a Σ13(510) grain boundary in Cu with S in hole 1 and S for its tight atom by r²SCAN (our DFT code, on a learned potential's structure) → specific resistance γ_R 0.944 fΩ m²
Si migration along the Si⁰–Si³⁺–O path at a rough Si(001)/SiO2 interface (entry 25, Si–Si bond length 2.37 Å, Si–O–Si bond angle 141°) by r²SCAN (VASP, on a learned potential's structure) → energy of formation relative to the atom in the silicon crystal 3.37 eV, site energy difference (final site minus initial site) 0.478 eV
(20-23) ruthenium grain boundary containing an interstitial carbon impurity in cavity 1 by LDA (SIESTA, on a learned potential's structure, single-ζ) → specific resistance γ_R 0.6245 fΩ m²
B-for-Si substitution at plane 3, site 2 (4-fold coordinated by Si) in a-Ti0.50Si0.50-on-Si contact sample 10 by r²SCAN (VASP, relaxed) → energy of segregation from the bulk -0.295 eV, electron barrier height shift 0.578 eV, dopant-induced volume change -9.72 Å3
Σ3(111) grain boundary in Cu with C at interstitial site 1 by LDA (SIESTA, on a learned potential's structure, single-ζ) → specific resistance γ_R 0.8617 fΩ m²
S for Si in the film (site 6, with 7 Ti and 2 Si as neighbours) at a contact of amorphous Ti0.50Si0.50 on Si, wide sample 3 by HSE06 with spin–orbit coupling → energy of segregation from the bulk -1.75 eV, electron barrier height shift 0.0354 eV
(11-23) ruthenium grain boundary containing an interstitial sulfur impurity in cavity 3 by DFT-r2SCAN → average segregation energy per defect -2.34 eV, grain boundary energy (GBE) 0.51 J/m^2, excess free volume 0.611 angstrom, specific resistance γ_R 0.7107 fΩ m²
substitutional Sb on the Ge site coordinated by 4 Ti and 2 Ge (site 7) in an amorphous Ti0.33(Si,Ge)0.67 contact layer on Si0.5Ge0.5 (sample 1) by PET-MAD (a learned potential, unrelaxed) → energy of segregation from the bulk -1.21 eV